At the r²SCAN+rVV10 level, La<sub>4</sub>SbP<sub>2</sub> (space group Cmcm, No. 63) shows a Fermi-level density of states g(E<sub>F</sub>) in the presence of SOC of 0.62 per eV per atom. According to DFT (r2SCAN), Ti3Mn2Ir (space group P4/mmm) has a mean spins by Hirshfeld partitioning (Mn) of 1.01 μB. At the r²SCAN with spin–orbit coupling level, HfMo2Fe9 (space group R-3m) shows an anisotropy constant K of -0.52 MJ/m³ and a magneto-crystalline anisotropy energy E<sub>MCA</sub> of -0.057 meV per magnetic atom. According to GW (G0W0@r²SCAN), MgCrF<sub>6</sub> (space group R-3, No. 148) has a theoretical direct band gap of 3.22 eV and a theoretical E<sub>g</sub> (with SOC) of 3.10 eV. According to r²SCAN with spin–orbit coupling, CsFeCr2O8 (space group C2/m) has a Fe orbital magnetic moment (spin quantization axis along [101]) of 0.014 μ_B and a μ<sub>orb</sub> of Fe (spins ∥ b) of 0.013 μ_B. According to DFT (r2SCAN), Hf<sub>3</sub>MnIr<sub>2</sub> (space group P4/mmm, No. 123) has an E above hull of 72 meV/atom. At the r²SCAN with spin–orbit coupling level, LiBaFeF<sub>6</sub> (space group P312, No. 149) shows an anisotropy constant K of 0.0099 MJ/m³ and a magneto-crystalline anisotropy energy E<sub>MCA</sub> of 0.0082 meV per magnetic atom. According to DFT (r2SCAN), the 197Au Mössbauer spectrum of FeAuO3 (space group C2/m) has an Au quadrupole splitting of -0.69 mm/s, an electric field gradient V<sub>zz</sub> at Au of -6.23 ×10²¹ V/m² and an EFG asymmetry parameter η at the Au site of 0.55. According to r²SCAN+rVV10, ML WSe<sub>2</sub> contacted by Ir(110) has a vacuum-level shift ΔE<sub>vac</sub> upon sheet adsorption of -0.698 eV. According to DFT (r2SCAN), Na<sub>3</sub>LiP<sub>2</sub>O<sub>7</sub> (space group C222<sub>1</sub>, No. 20) (T/K = 300) has a mode-heat-capacity-weighted average anharmonic linewidth as a percentage of frequency of 5.1. At the r²SCAN+U level, EuSi<sub>6</sub> (space group Cmcm, No. 63) shows a Θ<sub>CW</sub> of 13 K. According to DFT (r2SCAN), Pd<sub>5</sub>AuSn<sub>4</sub> (space group Immm, No. 71) has an electric field gradient V<sub>zz</sub> at Au of -6.24 ×10²¹ V/m², an EFG asymmetry parameter η at the Au site of 0.33, an absolute value of the nuclear quadrupole coupling constant of gold of 82.5 MHz and a highest pure quadrupole resonance frequency of gold of 42.0 MHz.